According to PBE, ThCr2Si2-type YIr2Si2 (100) (12.0 Å thin film) has an E_vac − E_F of 4.34 eV.